HSE06 band edges on the r²SCAN+rVV10 line-up gives a shorted capacitor of wurtzite Ga0.67Sc0.33N (0001) between Rh(111) electrodes (8 cation planes thick, ordered alloy with zigzag chains of the rarer cation, fcc Rh strained to fit the film, abrupt single-domain model) (remark: this method missed its lab check) an electron barrier (interface that the polarization points away from) of 2.22 eV, an electron barrier (interface that the polarization points toward) of 2.51 eV, a hole barrier (interface that the polarization points away from) of 2.11 eV and a hole barrier (interface that the polarization points toward) of 1.82 eV.
HSE06 predicts that a V_O–Cl pair near the SiO₂/GaN heterointerface on the polar faces (amorphous SiO₂ on GaN(0001) (Ga face), interface no. 1, 0.7 Å from the interface into the SiO₂) (remark: one site in one model; shallow levels aren't counted; includes a wider rearrangement of the stack) has a stable charge with the Fermi level at the VBM of GaN of 1 e and a stable charge with the Fermi level at the CBM of GaN of -1 e.
PBEsol ΔSCF on r²SCAN+rVV10 geometries predicts that a Y atom (in C12H14O3Y; bonded to 9 C, and to 2 O of the surface) of the adsorbed product of the step O-Y(MeCp)2* + O3 → O-Y(MeCp)(MeCpO3)* (earlier: Y(MeCp)3 binds at O-H and loses MeCp as MeCpH) on α-cristobalite SiO2(101) with 4.9 single silanols per nm² (coverage 0.61 per nm²) (remark: not checked against measurements; the product may have lower forms; less sure for a transition metal in a compound) has a core-level Y 3d5/2 binding-energy shift (relative to Y bonded to 15 C in gaseous Y(MeCp)3) of -0.08 eV.
a mean-field microkinetic model on RPBE//rev-vdW-DF2 (worse than guessing on published processes) gives thermal ALD of Ni2Al3 on Al-terminated Ni2Al3(10-11) from Ni(PF3)4, then Al(CH3)3, then H2 (doses: 10 Pa for 2 s then 100 Pa for 10 s then 100 Pa for 10 s, with 5 s purges) (remark: this model missed its lab check; saturation is unsure, as dense layers rebuild the surface; no growth of Ni2Al3; that may be false, as this functional puts deposition too far uphill) a net Al growth per cycle (100 °C) of 0.00 atoms/nm² and a net Ni growth per cycle (100 °C) of 0.00 atoms/nm².
LAK on r²SCAN geometries gives a Zn atom (neighbours O at 1.89, 2.00, 2.02 and 2.03 Å; nearest metal Zn at 2.76 Å; 5.36 Å from the defect) at an O vacancy holding one H (charge 0; as H on metal; the missing O was bonded to 2 In and 2 Zn; nearest metals In at 1.9 Å, Zn at 2.2 Å, In at 2.3 Å, Zn at 2.3 Å and In at 3.3 Å) in a-In–Ga–Zn–O with cation ratio In:Ga:Zn = 4:2:3 (remark: a learned potential made the glass; this form is never the stable one in HSE06) a net s spin on the atom (in its PAW sphere) of 0.001 electrons, a net p spin on the atom (in its PAW sphere) of 0.001 electrons and a net d spin on the atom (in its PAW sphere) of 0.002 electrons.
r²SCAN predicts that vacancy-trapped fluorine in Pd (space group No. 225) (F adjacent to 12 Pd) (remark: run without spin, though r2SCAN would give the crystal moments) has a vibrational energy ħω of F in the fixed host (lowest of three modes) of 10 meV, a vibrational energy ħω of F in the fixed host (middle of three modes) of 10 meV and a vibrational energy ħω of F in the fixed host (highest of three modes) of 16 meV.
r²SCAN + transition-state theory predicts that V_O defect in amorphous InGaZnO₄ with a low density of 4.75 g/cm³ (mean over samples) (remark: a learned potential made the glass; not checked against measurements) has a log10 of the defect's diffusivity in cm²/s (at 100 °C, Fermi level at the conduction band minimum, with trapping at charge 0) of -21.9.
HSE06 on r²SCAN geometries gives an O atom (bonded to 2 In and 1 Ga; 3.96 Å from the defect) at interstitial H (charge -1; as a hydroxyl; nearest metals Ga at 2.3 Å, Zn at 2.5 Å, Ga at 2.5 Å, Ga at 2.8 Å and Zn at 3.0 Å) in amorphous In-Ga-Zn oxide (In:Ga:Zn = 1:1:2) (remark: such values missed their lab check; a learned potential made the glass; metals trap two of the electrons, and in HSE06 such forms are almost never as stable as charge +1; includes a lasting rearrangement of the glass) a quadrupole coupling C_Q of ¹⁷O of 4.42 MHz.